Simulation summary

Crystal & Symmetry & Functional & Result \\
\hline
Hf4Ti3 & P63/m & r2SCAN meta-GGA & interband ε2 averaged over 800–2500 nm 41 \\
NiIn3 & Cmcm & r2SCAN meta-GGA & L* (CIELAB colour) 86; a* (CIELAB colour) 2; CIE b* 1; CIE 1976 a,b chroma 2 \\
RbHSO4 & P21/c & r2SCAN meta-GGA & B0 20 GPa \\
V6MoAl & Pm-3 & r2SCAN meta-GGA & mean Bader effective charge QB of V 0.30 e; mean Bader effective charge QB of Mo -1.40 e; mean Bader effective charge QB of Al -0.37 e \\